First-principles data

* β1-Cu$_3$Al, (110) plane strained biaxially by +1.5%: SevenNet-0 (machine-learned potential) strain energy E$_s$ 2.909 meV per atom, average of the two in-plane principal stresses (tension taken as positive) 2.466 GPa
* TaV2CrN4 (space group R3m): r2SCAN electronic density of states near the Fermi level (within about 0.2 eV) 0.587 states/eV per atom, spin polarization near the Fermi level 51.37 %, highest spin magnetic moment among all atomic sites 2.805 Bohr magnetons
* magnesium indium selenide (space group I422), P = 4 GPa: PBEsol average volume per atom 23 Å³ per atom
* TiMo$_2$SSe$_5$ (space group P3m1): PBEsol+DMFT largest lasting magnetic moment of any d shell in the paramagnetic regime 0.148 Bohr magnetons, max. instantaneous d moment 1.824 Bohr magnetons, quasiparticle mass enhancement 1.127
* Sc$_6$C (space group P$\bar{3}$1m): SOGGA electronic density of states near the Fermi level (within about 0.2 eV) 1.678 states/eV per atom
* V$_5$MoRu$_4$ (space group P4/mmm): rev-vdW-DF2 average volume per atom 14 Å³ per atom
* CaSnBr4 (space group C2/m): r²SCAN+rVV10 average electron effective mass 0.57 mₑ
* TiNiFe$_2$Ir$_2$Al$_2$ (space group P$\bar{4}$m2): SevenNet-l3i5 (machine-learned potential) (remark: not the ground state) ΔE$_f$ -0.6 eV per atom
* Co$_2$TlO$_3$ (space group P$\bar{1}$): PBE+U ΔE$_f$ -1.1 eV per atom
* Hg$_2$Cd$_3$Se$_4$Te (space group Imm2), (100) plane strained biaxially by -1%: HSE06 theoretical E$_g$ 0.6 eV
* HfV$_3$Mo$_2$Ge$_4$ (space group Amm2): PBEsol ΔE$_f$ -0.3 eV per atom
* FeNb$_2$S$_6$ (space group Cm), -1.6% axial strain in the [010] direction: rVV10 theoretical E$_g$ 1.0 eV